Simulation summary

| Crystal | Symmetry | Case | Method | Remark | (+1/0) donor level above the valence band [eV] | (+1/0) donor level below the conduction band [eV] | (0/-2) transition level above the valence band [eV] | (0/-2) transition level below the conduction band [eV] |
|---|---|---|---|---|---|---|---|---|
| orthorhombic BiMg2O2(PO4) | #62 | point defect O_i | hybrid DFT (HSE06) | further charges may be stable | 1.06 | 4.02 | 2.74 | 2.35 |